DFT results

When V_Fe× (site 1 of 5) in strontium hexaferrite (Fe₁₂SrO₁₉) (cell size N_atoms = 64) is calculated with BLYP, the density of states within about 0.4 eV of the Fermi level is 0.954 states/eV per atom, the spin polarisation near the Fermi level is -47.50 %, the net spin moment of the cell is 43.27 μB and the largest spin moment on one atom is 3.428 μB.
When Pb_Y in delafossite CuYO₂ (space group #166) (substitution level 1/7) is calculated with r2SCAN meta-GGA, the net spin moment of the cell is 1 μB and the largest spin moment on one atom is 0.111 μB.
When V_Fe× in Pb₂FeLiO₆ (space group #146) (cell size N_atoms = 40) is calculated with DFT (PBEsol), the density of states within about 0.4 eV of the Fermi level is 0.204 states/eV per atom, the spin polarisation near the Fermi level is -86.48 %, the net spin moment of the cell is 6.049 μB and the largest spin moment on one atom is 1.609 μB.
We ran r2SCAN meta-GGA on Sc5Pd2As (space group Fmmm) and found that its density of states within about 0.4 eV of the Fermi level is 0.815 states/eV per atom.
When the (110) Pd₃Ta₂ surface (space group #139) (film thickness 4.0 Å) is calculated with HSE06 hybrid DFT (remark: doubtful: it includes the strain energy of another functional's geometry), the surface energy is 2.18 J/m2.
When Zr substituting for Zn in LiNbO3-type ZnTiO3 (space group R3c) (1 in 8) is calculated with PBEsol+DMFT (remark: doubtful: the result may have an error that comes from the set-up or the analysis), the largest lasting moment of a d shell in the paramagnet is 0.077 μB and the largest instantaneous moment of a d shell is 1.129 μB.
We ran HSE06 hybrid DFT on the (110) VTiO₄ surface (space group #51) (film thickness 7.9 Å) (remark: doubtful: it includes the strain energy of another functional's geometry) and found that its surface energy is 1.10 J/m2.
We ran DFT (PBEsol) on a (0001) film of PdRh (~9 Å thick ({0001} of the parent hexagonal lattice)) and found that its work function is 5.24 eV.
When the (110) surface of Ga2PSb (space group I-42d) (8.2 Å film) is calculated with HISS, the ionization energy is 5.54 eV.
We ran BLYP on the (11-20) hexagonal TaB₂ surface (film thickness 6.2 Å) and found that its density of states within about 0.2 eV of the Fermi level is 0.230 states/eV per atom.
When As_Se in SnTiS₃Se (space group #44) (substitution level 1/6) is calculated with PET-MAD-S 1.6 (machine-learned potential), the substitution energy is 1.59 eV.
When the (110) surface of HfZrGa2 (space group I41md) (6.8 Å film) is calculated with DFT-LDA, the work function is 4.62 eV.
When the (100) surface of VGeSb (space group P4/nmm) (7.2 Å film) is calculated with HSE06 hybrid DFT, the density of states within about 0.2 eV of the Fermi level is 0.212 states/eV per atom, the spin polarisation near the Fermi level is -61.28 % and the largest spin moment on one atom is 2.080 μB.
When Cr substituting for Ni in NiSi2 (space group Fm-3m) (1 in 16) is calculated with rMS-RPBEl (remark: doubtful: it includes the strain energy of another functional's geometry), the substitution energy is 0.53 eV.
We ran HSE06 hybrid DFT on ordered Sr₀.₂Ca₀.₈O (space group #12) and found that its calculated band gap is 5.17 eV.
We ran DFT-LDA on Zn3CdSe8 (space group R-3) and found that its formation energy is -0.33 eV/atom.
We ran r2SCAN meta-GGA on the (101) Bi₄PdRh surface (space group #123) (film thickness 11.6 Å) and found that its work function is 4.21 eV.
When BaIr2Sn2 (space group Fddd) is calculated with MS0 (remark: doubtful: it includes the strain energy of another functional's geometry), the formation energy is -0.38 eV/atom.
When As_P in a sheet of AlNaP₂Se₆ (25% As doping) is calculated with GW (G0W0@r2SCAN), the calculated widest gap near the Fermi level is 3.851 eV and the calculated gap between filled and empty levels is 3.851 eV.
When Lu substituting for Y (next to 6 Te) in Y5PtTe4 (space group Fmmm) (1 in 15) is calculated with optB88-vdW, the density of states within about 0.4 eV of the Fermi level is 0.604 states/eV per atom.
We ran PET-MAD-S 1.6 (machine-learned potential) on FrLiZnSe2 (space group I-4m2) and found that its shear modulus (Hill average) is 19.84 GPa, its Young's modulus (Hill average) is 47.41 GPa, its Poisson's ratio (Hill average) is 0.195, its longitudinal speed of sound in a polycrystal is 3.087 km/s, its transverse speed of sound in a polycrystal is 1.901 km/s and its elastic Debye temperature is 207.1 K.
When the (100) surface of Ga5N2P3 (space group Imm2) (5.4 Å film) is calculated with r2SCAN+D3(BJ), the ionization energy is 5.38 eV.
We ran rVV10 on Zrᵢ× in ordered Hf₀.₂₅Zr₀.₇₅Se₂ (space group #166) (24-atom cell, chemical potentials of the pure elements) and found that its formation energy is -1.40 eV.
We ran vdW-DF2 on a (11-20) film of Al₃CuNi (~8 Å thick) and found that its density of states within about 0.2 eV of the Fermi level is 0.484 states/eV per atom.